Simulation summary

LC-ωPBE-D3(BJ)/SMD//B3LYP-D4 gives the aqueous-phase hydrolysis of the Si-Ge linkage by water in the Si(GeH<sub>3</sub>)(OH)<sub>2</sub>-GeH<sub>3</sub> cluster representing SiGe (microsolvated by 6 additional waters, in pure water, associative channel) (remark: this method missed its lab check; in ωB97M-V/SMD it lies below a neighboring minimum, so is no barrier from that side) a Gibbs energy of the third transition state relative to the separated reactants (H transfer, 25 °C) of 49.8 kJ/mol.
HSE predicts that Au on Ti's site in tetragonal SrTiO3 [I4/mcm] (charge -2, spin 1/2, about C1 symmetry, nucleus: Ti with 6 O at 1.81 to 2.03 Å, 3.92 Å from the atom with the most spin) (remark: hardly checked against measurements for such a metal; this charge is never the stable one; some of the distortion may be the host's own) has a principal ⁴⁷Ti hyperfine value (smallest in size) of -6.45 MHz, a principal ⁴⁷Ti hyperfine value (middle in size) of -6.68 MHz, a principal ⁴⁷Ti hyperfine value (largest in size) of -10.0 MHz and a core-polarization part of the isotropic ⁴⁷Ti hyperfine coupling of 1.54 MHz.
HSE06 on r²SCAN geometries predicts that an O atom (bonded to 3 Ga and 1 Zn; to 1 In and 3 Ga without the defect; 2.65 Å from the defect) at interstitial H (charge -1; as H on metal; nearest metals Ga at 1.6 Å, In at 1.9 Å, Ga at 2.9 Å, In at 3.3 Å and Ga at 3.4 Å) in amorphous 2:3:1 indium-gallium-zinc oxide (remark: such values missed their lab check; a learned potential made the glass; usually not the lowest form at this charge; includes a lasting rearrangement of the glass; the sign means little, as η is near 1) has a quadrupole coupling C_Q of ¹⁷O of -2.78 MHz.
PBE0-D3(BJ)//ωB97X-D3(BJ) gives the gas-phase abstraction Cu(dmap)2 + H → Cu(CH3N(CH3)CH2C(CH3)O)(dmap) + H2 (dmap: 1-dimethylamino-2-propoxide) (remark: the same calculation in ωB97M-V missed its lab check on activation energies; spin-contaminated) an activation enthalpy at 298 K (from separated reactants, singlet path) of -9.7 kJ/mol.
RPBE//rev-vdW-DF2 predicts that the reaction Ti(CH3CH(CH3)O)4* → Ti(CH3CH(CH3)O)3(CH3C(CH3)O)* + H* on Si-terminated C54-TiSi2(111) precovered with 4.4 I per nm² (1.82 nm² cell) (remark: the reactant is unbound in this method, so this means little) has an activation barrier from the adsorbed reactant of 2.38 eV.
GGA-PBEsol predicts that the band of the rock of CH3 bonded to C (mixed with the rock of CH2 bonded to C and N; the lower in wavenumber of 2 such; 2 modes per cell) at the reacting site after the step N-H* + Hf(NEtMe)4 → N-Hf(NEtMe)3* + HNEtMe on NH<sub>2</sub>/NH-terminated β-Si<sub>3</sub>N<sub>4</sub>(0001) (6.0 NH<sub>2</sub> nm⁻², 6.0 NH nm⁻²) (cell area 1.5 nm²) (remark: such values missed their lab check in r2SCAN+rVV10; the product may have lower forms) has a harmonic wavenumber (intensity-weighted mean) of 759 cm-1.
detailed balance with unit sticking on rev-vdW-DF2 predicts that Al(CH3CH(CH2)CH3)2(hfac) adsorbed on Al/Cu-terminated θ-CuAl2(101) (hfac: hexafluoroacetylacetonate) (remark: this method missed its lab check on binding energies; the surface itself rearranges) has a log10 of the desorption rate constant in s⁻¹ (200 °C) of 0.4, a log10 of the desorption rate constant in s⁻¹ (300 °C) of 3.8 and a log10 of the desorption rate constant in s⁻¹ (400 °C) of 6.2.
r²SCAN predicts that an In atom (bonded to 4 O and 1 H; to 5 O without the defect; 2.00 Å from the defect) at an O vacancy holding one H (charge -1; as H on metal; the missing O was bonded to 1 In, 1 Ga and 1 Zn; nearest metals Ga at 1.6 Å, Zn at 1.7 Å, In at 2.5 Å, Zn at 3.2 Å and Ga at 3.2 Å) in amorphous 1:2:1 indium-gallium-zinc oxide (remark: not checked against measurements; a learned potential made the glass; metals trap two of the electrons, and in HSE06 such forms are almost never as stable as charge +1; without the cell's charged background, about 0.2 eV higher per unit of positive charge; with the core hole its sign may differ) has an initial-state In 1s binding-energy shift (relative to its element's mean in the defect-free film) of 0.25 eV and an initial-state In 1s binding-energy shift (relative to the same atom without the defect) of 0.05 eV.
RPBE//rev-vdW-DF2 predicts that RhH(CO)<sub>4</sub>* → RhH(CO)<sub>3</sub>* + CO* on Rh(111) precovered with 9.9 H atoms/nm² (surface cell area 1.01 nm²) (remark: the top lies below the separated reactants or products) has an energy of the transition state relative to the gas-phase reactant of -1.62 eV.
HSE gives interstitial H near the a-La<sub>2</sub>O<sub>3</sub>/a-HfO<sub>2</sub> interface (within amorphous HfO<sub>2</sub>, 3.8 Å off interface 1, attached to 1 O in charge state q = +1, to 2 Hf and 2 La in charge state q = -1) (remark: one site in one model; its depth differs with its charge) a net spin moment (charge state -1) of 0.00 μB, a length of the H atom's shortest bond, to Hf (charge state -1) of 2.148 Å and an intrinsic atomic orbital (IAO) charge of the H atom (charge state -1) of -0.22 e.
RPBE on r²SCAN geometries gives Bi diffusion via vacancies in hexagonal B2 Ta1 [#191] (Ta-site substitutional–vacancy pair, vacancy also on the Ta site) (remark: the same calculation in r2SCAN missed its lab check) an activation energy of diffusion at a fixed vacancy concentration of 5.33 eV.
r²SCAN on HSE06 geometries predicts that Hf on Al's site next to a vacancy of O in theta-Al2O3 [C2/m] (charge 0, spin 1/2, on the Al site with 6 O at a mean 1.93 Å and the O site with 3 Al at a mean 1.79 Å, about Cs symmetry, nucleus: O with 3 Al at 1.79 to 2.03 Å and 1 Hf at 2.15 Å, 2.15 Å from the atom with the most spin, mean of 2 alike) has a quadrupole coupling eQVzz/h of ¹⁷O of -1.28 MHz and a net spin on the atom (in its Voronoi cell) of 0.029 electrons.
PBE0-D3(BJ)//ωB97X-D3(BJ) gives gaseous Ge(NH2)(dmamp) (name: amido(1-dimethylamino-2-methyl-2-propoxo)germanium) (remark: not checked against measurements) a vertical ionization energy of 7.40 eV and an adiabatic ionization energy of 6.92 eV.
HSE06 on r²SCAN geometries predicts that an O atom (bonded to 2 In and 2 Zn; 3.22 Å from the defect) at interstitial H (charge +1; as a hydroxyl; nearest metals Zn at 2.4 Å, Zn at 2.4 Å, Zn at 2.6 Å, In at 2.6 Å and In at 2.9 Å) in indium zinc oxide (amorphous, 1 In per 3 Zn) (remark: such values missed their lab check; a learned potential made the glass) has a quadrupole coupling C_Q of ¹⁷O of -2.49 MHz.
HSE gives the Si<sub>Ga</sub>-Be<sub>Ga</sub> associate in β-Ga<sub>2</sub>O<sub>3</sub> [#12] (charge +1, spin 1/2, on the Ga site with 4 O at a mean 1.84 Å and the Ga site with 4 O at a mean 1.84 Å, about Cs symmetry, nucleus: Ga with 6 O at 1.92 to 2.08 Å, 4.2 Å from the atom with the most spin, mean of 2 alike) a quadrupole coupling eQVzz/h of ⁶⁹Ga of 21.3 MHz, a field-gradient asymmetry η of 0.22 and a net spin on the atom (in its Voronoi cell) of 0.000 electrons.
PBEsol on HSE06 geometries predicts that a regular Si atom (as a self-trapping site) (charge -2; 1.4 Å into the amorphous SiO2 from the interface; nearest its centre are Si at 0.0 Å, O at 1.7 Å and O at 1.7 Å) in a stack of monoclinic HfO2(001) on amorphous SiO2 (remark: atoms' shifts narrowly missed their lab check; one small model of the interface; atoms move off their sites) has an initial-state Si 2p binding-energy shift caused by the defect (one atom 0.0 Å from the defect's centre) of -1.69 eV, an initial-state O 1s binding-energy shift caused by the defect (one atom 1.7 Å from the defect's centre, the lower in value of 2 sorts there) of -1.31 eV, an initial-state O 1s binding-energy shift caused by the defect (one atom 1.7 Å from the defect's centre, the higher in value of 2 sorts there) of -0.92 eV, an initial-state O 1s binding-energy shift caused by the defect (one atom 1.9 Å from the defect's centre) of -0.04 eV, an initial-state Si 2p binding-energy shift caused by the defect (one atom 3.1 Å from the defect's centre, the lower in value of 2 sorts there) of -0.98 eV and an initial-state Si 2p binding-energy shift caused by the defect (one atom 3.1 Å from the defect's centre, the higher in value of 2 sorts there) of -0.92 eV.
r²SCAN+rVV10 predicts that a surface N atom (bonded to 2 H, and to W of the adsorbate; 3.4 Å above the adsorbate-free surface's top heavy atom) beside reacted WF6 (split into F5H2NW (with NH2 from the slab, on Hf and O) and F (on Hf)) on aminated m-HfO<sub>2</sub>(001) surface with bridging NH<sub>2</sub> and bridging OH coverages of 3.8 and 3.8 nm⁻², respectively (surface coverage 0.95 nm⁻²) (remark: the surface is metastable, as it has a lower form; other products may be lower) has a bond length N-H of 1.01 Å and a bond length N-W (to the adsorbate) of 1.94 Å.
r²SCAN+rVV10 gives a slab model of the orthorhombic Pca21 ZrO<sub>2</sub> (001) surface (free-standing, 6 cation layers) (bulk P ∥ c, 1×2 cell, 2 × [OH⁻(ads) on the +P face, H⁺(ads) on the −P face] + 2 Lu_Zr + 1 V_O per 53 Å² cell, central layers doped) (remark: not checked against measurements; the doped film is only metastable) a mean effective coordination number of Lu of 5.8, a mean bond length of Lu of 2.196 Å, a mean Bader charge of Lu of 2.12 e, a shortest distance from Lu to Lu of 3.38 Å, a shortest distance from Lu to O vacancy of 2.02 Å and a mean change in the bond vectors far from the dopants of 0.14 Å.
r²SCAN+rVV10 predicts that wurtzite AlN with 33.3% Y on the cation sublattice ((0001) film, 0% biaxial strain, one Al<sub>32</sub>Y<sub>16</sub>N<sub>48</sub> SQS) has a mean internal parameter u of 0.3931.
r²SCAN ΔSCF on r²SCAN+rVV10 geometries gives an S atom (bonded to H and C, and to Zr of the surface; donating an H bond to O) of intact adsorbed MeSH on bare monoclinic ZrO2(-111) (coverage 0.75 per nm²) (remark: not checked against measurements; at best metastable, as a reacted form is lower) a core-level S 2p3/2 binding-energy shift (relative to S bonded to H and C in gaseous MeSH) of -0.91 eV, an initial-state part of the S 2p3/2 shift (relative to S bonded to H and C in gaseous MeSH) of 0.90 eV and a final-state (screening) part of the S 2p3/2 shift (relative to S bonded to H and C in gaseous MeSH) of -1.81 eV.
DD-r²SCAN + one-dimensional multiphonon theory with HSE06 coupling gives the Cu<sub>Ti</sub> defect in anatase (TiO<sub>2</sub>) (total spin moment of 2 μB in the -1 charge state and 1 μB in the -2 charge state) (remark: the carrier changes its orbital on the way; the host also self-traps holes; from an extrapolated curve; other routes probably dominate; such values missed their lab check badly, and real capture can be far faster) a direct multiphonon capture cross-section at 300 K (hole capture at charge -2) of 3.3e-20 cm².
r²SCAN+rVV10 gives Gd,F-codoped monoclinic Hf<sub>0.5</sub>Zr<sub>0.5</sub>O<sub>2</sub> (P21/c) with Gd on 12.5% of cation sites and F on 6.25% of anion sites (zero pressure, one Hf<sub>14</sub>Zr<sub>14</sub>Gd<sub>4</sub>O<sub>60</sub>F<sub>4</sub> SQS) a density of 7.903 g/cm³ and an effective polar phonon frequency of 335 cm-1.
HISS predicts that interstitial B near the interface of amorphous HfO2 on amorphous InGaZn4O7 (1.3 Å into the amorphous InGaZn4O7 from interface 2, bonded to 4 O at charge +3) (remark: one site in one model; shallow levels aren't counted; includes a wider rearrangement of the stack) has a stable charge across the gap of amorphous InGaZn4O7 of 3 e.
r²SCAN+rVV10//rev-vdW-DF2 gives the reaction Ni(CH3N(CH3)CH2CHN(CH3)CH3)Cl2* → NiCl2* + CH3N(CH3)CH2CHN(CH3)CH3* on Al-terminated NiAl(100) (remark: this method puts whole depositions too far uphill) a reaction energy (each species adsorbed separately) of -0.33 eV.
DFT-LDA predicts that an NbOI2-type monolayer of ZrOI2 (in a form with no polar shift, on the polar form's lattice) (remark: not checked against measurements; it has no polar well) has an energy relative to the polar form of 0.0 meV per 8-atom cell.
HISS predicts that the W_Hf defect near the amorphous HfO<sub>2</sub>/1L WS<sub>2</sub> interface (z = 2.8 Å into a-HfO<sub>2</sub> (z = 0 at interface 1), bonding neighbors: 6 O) (remark: one site in one model; not converged with the cell's size; the same calculation in HSE06 missed its lab check) has an effective correlation energy U (charge +1) of 1.31 eV.
r²SCAN gives substitutional V solute on the Ti site at the (0001) deformation fault (I2) in hexagonal Ti [#194] (remark: this method missed its lab check; an electronic state is unsure; this method probably overstates the magnetism) a change in the fault energy per 1% of sites (estimated for a dilute random solution) of -12.2 mJ/m².
r²SCAN predicts that a Ga atom (bonded to 4 O at 1.83 to 1.87 Å) in gallium zinc oxide (amorphous, 1 Ga per 2 Zn) (melt-quench model no. 7, without defects) (remark: such values missed their lab check; a learned potential made the glass) has a quadrupole coupling C_Q of ⁷¹Ga of -7.2 MHz and a field-gradient asymmetry η of 0.24.
RPBE//rev-vdW-DF2 predicts that CH<sub>3</sub>CHI on the (0001) face of ruthenium precovered by 1,3-cyclohexadiene at 1.9 per nm² (1.59 nm² cell, chd: 1,3-cyclohexadiene) (remark: the same calculation in rev-vdW-DF2 missed its lab check on clean surfaces; an adsorbed state may be short-lived) has a formation energy (against CH4(g), HI(g) and H2(g)) of 3.61 eV.
ωB97M-V//r²SCAN+rVV10 predicts that the ligand transfer F* + Si(CH3)4 → CH3* + SiF(CH3)3, which hands CH3 to a top Zr atom (originally bonded to 6 F) on ZrF<sub>4</sub> in the amorphous phase (1.39 nm² surface cell) (remark: not checked against measurements; one site of one small amorphous model) has an adsorption energy before reaction (negative if bound) of -0.50 eV, a reaction energy (from the separated reactants to the separated products) of 0.78 eV, a reaction energy (from the separated reactants to the adsorbed products, before desorption) of -0.20 eV and a desorption energy of the gaseous product of 0.98 eV.
ωB97X-D3(BJ) predicts that the product complex of the gas-phase protolysis Cu(P(CH3)3)Cp + N2H4 → Cu(P(CH3)3)(NH2NH) + CpH (singlet) has a Cu-C distance (bond that the reaction breaks) of 2.05 Å, a Cu-C Mayer bond order (bond that the reaction breaks) of 1.04, a H-N distance (bond that the reaction breaks) of 2.77 Å, a H-N Mayer bond order (bond that the reaction breaks) of 0.02, a Cu-N distance (bond that the reaction forms) of 1.88 Å and a Cu-N Mayer bond order (bond that the reaction forms) of 0.75.
r²SCAN + T-matrix and Boltzmann transport gives the Au<sub>Ge</sub> defect in zinc-blende Ge<sub>0.5</sub>Si<sub>0.5</sub> (ordered model, q = +1, without phonon-carrier scattering) (remark: this method missed its lab check on dopants that give free carriers; rough, as its electronic state depends on the k-points; the real, disordered material conducts heat much less well) a lattice thermal conductivity at 300 K (1e17 defects/cm³) of 123 W/(m K), a lattice thermal conductivity at 300 K (1e18 defects/cm³) of 102 W/(m K), a lattice thermal conductivity at 300 K (1e19 defects/cm³) of 58.6 W/(m K) and a lattice thermal conductivity at 300 K (1e20 defects/cm³) of 20.2 W/(m K).